| formula | case | functional | remark | result |
|---|---|---|---|---|
| low-quartz SiO2(0001) with 5.6 HCl per nm² in addition to 9.7 geminal silanols per nm² | one impact of a neutral 25 eV Ar atom, normal incidence, aimed 0.1 Å from the highest Si atom, on a line passing 1.22 Å from an Cl 0.6 Å above the top and 0.10 Å from an Si 1.1 Å below the top, slab at 0 K, depths below the host's highest atom, negative above it | r2SCAN molecular dynamics | the total energy wasn't well conserved; one trajectory, not a mean | potential energy change at 1.2 fs -0.01 eV; potential energy change at 7.1 fs 0.08 eV; potential energy change at 13 fs 0.90 eV; potential energy change at 19 fs 4.42 eV; potential energy change at 24.1 fs 7.60 eV; potential energy change at 26.9 fs 7.15 eV |
| initially bare Mo(110), then modified (added N: 1.2 per nm²) | recoil ejection of N from the surface, kick along the outward normal to the N atom, which has 4 N-Mo bonds to the surface and is outermost, 0.84 nm² cell at 0 K, one trajectory after a recoil of 6.955 eV | r2SCAN molecular dynamics | - | potential energy change at 5.74 fs 1.77 eV; potential energy change at 13.21 fs 4.61 eV; potential energy change at 25.07 fs 5.90 eV; potential energy change at 41.5 fs 6.33 eV; potential energy change at 61.15 fs 6.54 eV |
| clean β-Si3N4 (0001) surface after reconstruction | one impact of a neutral 5 eV H atom, incident at 90° to the surface plane, undeflected path 1.78 Å from N and 0.46 Å from Si, respectively 0.8 and 1.9 Å beneath the highest host atom, depth positive below that atom, target temperature 0 K | r2SCAN molecular dynamics | one trajectory, not a mean | potential energy change at 67.6 fs 0.18 eV |
| fluorinated α-Al2O3 (1-102) with terminal and bridging F coverages of 8.2 and 8.2 nm⁻² | recoil ejection of AlF3 from the surface, outward-normal kick to the whole AlF3 group incl. shared ligands, 3 Al-O and 4 F-Al bonds to the surface, Al 1.57 Å below the highest atom, 1.22 nm² cell, 0 K, one trajectory, 9.952 eV recoil | r2SCAN molecular dynamics | may be off, as the trajectory didn't conserve energy well | potential energy change at 159.21 fs 6.56 eV; potential energy change at 201.02 fs 6.48 eV; potential energy change at 248.85 fs 5.95 eV |
| (2×1)-reconstructed Si0.5Ge0.5(100) surface with every dimer atom capped by a single Cl | one impact of a neutral 15 eV Ar atom, perpendicular incidence, target point 0.1 Å from the highest Si, line 0.64 Å from Cl lying 1.9 Å above the top and 0.10 Å from Si lying at the top, substrate at 0 K, depth zero at the host's highest atom and negative above it | r2SCAN molecular dynamics | one trajectory, not a mean | potential energy change at 1.3 fs -0.01 eV; potential energy change at 8.9 fs 0.06 eV; potential energy change at 16.6 fs 0.92 eV; potential energy change at 25 fs 5.29 eV; potential energy change at 29.2 fs 7.25 eV; potential energy change at 40.7 fs 3.31 eV |
| p(2×2)-reconstructed clean Si(100) with buckled dimers | one impact of a neutral 50 eV Ne atom, perpendicular incidence, nominal impact point 0.1 Å from the topmost Si, incidence axis 0.10 Å from Si in the top layer and 1.82 Å from Si 1.4 Å below that layer, T_s = 0 K, depth zero at the host's topmost atom and increasing into the bulk | r2SCAN molecular dynamics | the pseudopotentials make the closest collision's repulsion too low; one trajectory, not a mean | potential energy change at 0.6 fs 0.05 eV; potential energy change at 3.6 fs 0.30 eV; potential energy change at 6.6 fs 1.68 eV; potential energy change at 9.6 fs 7.27 eV; potential energy change at 13.3 fs 27.76 eV; potential energy change at 16.6 fs 6.81 eV |
| amorphous HfO2 with 6.7 OH per nm², then modified (added HCl: 5.0 per nm²) | recoil ejection of HfCl2 from the surface, kick along the outward normal to the group HfCl2 as a whole, which has 4 Hf-O and 1 Hf-Cl bonds to the surface and whose Hf lies 1.85 Å below the highest atom, 1.19 nm² cell at 0 K, one trajectory after a recoil of 7.127 eV | r2SCAN molecular dynamics | may be off, as the trajectory didn't conserve energy well; a learned potential made the glass | potential energy change at 23.8 fs 1.45 eV; potential energy change at 52.3 fs 3.25 eV; potential energy change at 94.3 fs 4.65 eV; potential energy change at 158.8 fs 5.11 eV; potential energy change at 229.3 fs 5.12 eV; potential energy change at 307.3 fs 4.82 eV |
| initially bare W(110), after adding 14.2 F per nm² | one impact of a neutral 25 eV Ar atom, incident along the normal, on a line that passes 1.68 Å from F 1.6 Å above the top and 1.37 Å from F 1.3 Å above the top, slab at 0 K, depths below the host's highest atom, negative above it | r2SCAN molecular dynamics | one trajectory, not a mean | potential energy change at 1.2 fs -0.03 eV; potential energy change at 7.1 fs 0.10 eV; potential energy change at 13 fs 1.25 eV; potential energy change at 19.1 fs 5.15 eV; potential energy change at 27.1 fs 7.68 eV; potential energy change at 38.5 fs 17.62 eV |